Simulation summary

crystal  space group  system  theory  remark  result
4H-silicon carbide  -  biaxially strained by -2.4% in the (0001) plane  LDA  -  strain energy 23.86 meV per atom; average of the two in-plane principal stresses (tension taken as positive) -16.28 GPa
Mn3Pt2  P4/mmm  -1% uniaxial strain along [100]  r2SCAN  not the ground state; doubtful  strain energy 0.760 meV per atom; uniaxial normal stress (compression negative) -1.632 GPa